First-principles data

compound	space group	system	functional	remark	result
bare Ir(111)	-	C atom (in C7H9; bonded to 3 H and C) of the adsorbed product of the step Ru(EtCp)2 → Ru(EtCp)* + EtCp*, coverage 0.98 per nm²	PBEsol ΔSCF on r²SCAN+rVV10 geometries	its lab check passed, but had no case like this; the product may have lower forms	C 1s core-level binding energy relative to E$_F$ (calibrated against one experimental peak) 284.37 eV
surface reaction CH$_3$CH_ads → CH$_3$_ads + CH_ads at the Si/Ti-terminated (0001) surface of Ti$_5$Si$_3$	-	-	RPBE//rev-vdW-DF2	the program warned about an electronic state	energy barrier for the surface reaction from the adsorbed initial state 1.18 eV
interfacial Mn replacing Al in the CSL-matched NiAl(110)/AlN(000-1) interface with N-terminated wurtzite AlN	-	one solute atom per 0.93 nm², matched at 8:11 surface cells, rotated by 12.4°, AlN strained by 3.7% and -2.7%	GGA-PBEsol	not checked against measurements; an idealized interface, with no sites tried inside the AlN	energy change on moving the solute from a substitutional site in bulk NiAl to the most stable segregation site 0.00 eV
pristine monoclinic HfO$_2$(001)	-	surface Hf atom (bonded to 6 O, and to F of the adsorbate; 1.1 Å below the adsorbate-free surface's top heavy atom) beside reacted MoF6 (split into F4Mo (on Hf and O) and 2 × F (on Hf)), coverage 0.95 per nm²	r²SCAN+rVV10	the surface is metastable, as it has a lower form; other products may be lower	length of the shortest hafnium–oxygen bond 1.99 Å; longest Hf–O bond length 2.33 Å; d(Hf–F_ads) 2.20 Å
reaction of VCl$_4$ with SiH$_2$Cl$_2$ to form V(SiHCl$_2$)Cl$_3$ and HCl in the gas phase	-	-	CCSD(T)//ωB97X-D3(BJ)	not checked against measurements	ΔH of reaction at 298 K 101.3 kJ/mol
Si (silicon)	Fd-3m	Ir dopant at an Si lattice site, 1/2⟨110⟩{001} Lomer edge dislocation,, Burgers vector 1/2⟨110⟩, line along ⟨110⟩, glide plane (001), core structure: 5/7 ring, one defect per 15.4 Å of line	r²SCAN	not checked against measurements; the crystal between the cell's cores is strongly sheared	charge transition level ε(+1/0) in the bulk, relative to the VBM 0.45 eV; charge transition level ε(0/-1) in the bulk, relative to the VBM 0.76 eV
wurtzite GaN	P63mc	Al on Ga's site next to B on Ga's site, charge +1, spin 1/2, about Cs symmetry, nucleus: Ga with 4 N at 1.93 to 2.05 Å, 5.23 Å from the atom with the most spin, mean of 2 alike	DD-PBE0 on HSE06 geometries	the isotropic part lacks core polarization	⁶⁹Ga isotropic hyperfine coupling -7.59 MHz; dipolar hyperfine coupling T(⁶⁹Ga) (A∥ = A$_{iso}$ + 2T) 1.01 MHz
hydroxylated m-ZrO$_2$(-111) slab with 4.5 bridge-bonded OH per nm² of surface	-	N atom (bonded to 2 C and Hf, and to Zr of the surface; one of 2 alike) of intact adsorbed Hf(NEtMe)4, coverage 0.75 per nm²	r²SCAN ΔSCF on r²SCAN+rVV10 geometries	not checked against measurements; at best metastable, as a reacted form is lower; a bond of the surface opens	nitrogen 1s core-level shift (CLS) from the N site with 2 C and one Hf as nearest neighbours in an isolated Hf(NEtMe)4 molecule -0.62 eV; initial-state term ΔE$_{init}$ of the N 1s binding-energy shift from N with 2 C and one Hf as nearest neighbours in Hf(NEtMe)4 vapour 0.54 eV; N 1s BE shift due to core-hole screening, relative to N coordinated by 2 C and Hf in gas-phase TEMAH -1.16 eV
antipolar orthorhombic (Pbca) ZrO2 with Mg on 3.12% of the cation sites, compensating vacancies on 1.56% of the O sites and uncompensated vacancies on 1.56% of the O sites	-	stress-free, one quasi-random Zr31MgO62 cell	r²SCAN	not checked against measurements	shortest pseudocubic lattice parameter 5.042 Å; pseudocubic lattice parameter b$_{pc}$, with a$_{pc}$ ≤ b$_{pc}$ ≤ c$_{pc}$ 5.101 Å; longest edge of the pseudocubic cell 5.256 Å
alpha-alumina	-	carbon–carbon defect pair (C$_\text{O}$–C$_\text{O}$), charge 0, spin 1, about C1 symmetry, nucleus: Al with 5 O at 1.87 to 2.02 Å and 1 C at 1.97 Å, 2.78 Å from the atom with the most spin	HSE	-	e²qQ/h of ²⁷Al -7.91 MHz; EFG asymmetry parameter η 0.51; local spin population from Voronoi analysis 0.066 electrons; local s-channel spin population (PAW-sphere projection) 0.020 electrons; p-projected spin magnetization within the atom's PAW sphere 0.024 electrons; N$_d$↑ − N$_d$↓ in the atom's PAW sphere 0.011 electrons
CuH adsorbed on Al/Cu-terminated η2-CuAl(001) (axes b < c < a)	-	-	RPBE//rev-vdW-DF2	the same calculation in rev-vdW-DF2 missed its lab check	energy of formation from Cu(s) and H$_2$(g) -0.18 eV
reaction Ru(cymene)(tmm)* → Ru(tmm)* + cymene* on Ru(0001) precovered with 3.8 NH per nm²	-	1.59 nm² cell, cymene: p-cymene, tmm: trimethylenemethane	rev-vdW-DF2	this method missed its lab check on clean surfaces' barriers; the path may rise further; only an estimate, as no saddle converged	energy barrier for the surface reaction from the adsorbed initial state 1.22 eV
a-InGaZnO (In:Ga:Zn = 2:3:1)	-	O atom (bonded to 1 In, 2 Ga and 1 Zn; 2.79 Å from the defect) at an O vacancy with one H 4.2 Å away (charge -1; as H on metal; the missing O was bonded to 2 In and 2 Ga; the metals nearest to the vacant site are In at 1.6 Å, Zn at 1.8 Å, Ga at 1.9 Å, Ga at 3.1 Å and Ga at 3.6 Å)	HSE06 on r²SCAN geometries	such values missed their lab check; a learned potential made the glass; it may ionize in a larger cell; metals trap two of the electrons, and in HSE06 such forms are almost never as stable as charge +1	¹⁷O C_Q -3.23 MHz
amorphous InGaZnO4 of low density (5.53 g/cm³)	-	O vacancy holding one H (charge 0; with one electron trapped on metals)	LAK on r²SCAN geometries	not checked against measurements; a learned potential made the glass; such forms are almost never the stable ones; most sites may ionize in a larger cell; some sites aren't minima in HSE06	mean overall electron spin resonance rms line width due to In, Ga and H hyperfine structure across 26 sites 428.8 mT; standard deviation σ of the entire electron paramagnetic resonance spectrum due to indium, gallium and hydrogen hyperfine splittings, smallest of 26 sites 57.4 mT; SD of the complete ESR hyperfine pattern from In, Ga and H (maximum of 26 sites) 934.0 mT; standard deviation (1σ) across 26 sites of the overall rms ESR linewidth from In, Ga and H hyperfine coupling 231.3 mT
hydroxylated (0001) slab of wurtzite ZnO (bridging OH: 5.6 nm⁻²)	-	Cl atom (in Cl2Ga; bonded to Ga) of the adsorbed product of the step O-H* + GaCl3 → O-GaCl2* + HCl, coverage 0.92 per nm²	PBEsol ΔSCF on r²SCAN+rVV10 geometries	its lab check passed, but had no case like this; the slab has an unscreened polarization field; the slab's own field lowers the top's lines by roughly 0.2 eV against the substrate's; the product may have lower forms	Cl 2p3/2 binding energy (referenced to the vacuum level of the adsorbate-free surface, calibrated to one measured line) 202.43 eV
Zr(N(CH3)2)2Cp adsorbed on Al-terminated D023-ZrAl3(110)	-	-	rev-vdW-DF2	-	d$_{min}$(Zr–Al), adsorbate Zr to surface Al 2.98 Å; d$_{min}$(N–Al), adsorbate N to surface Al 1.96 Å; longest Zr-N bond length in the adsorbate 2.42 Å; longest C-N bond length in the adsorbate 1.48 Å; longest Zr-C bond length in the adsorbate 2.54 Å; largest C-C bond length inside the adsorbate 1.42 Å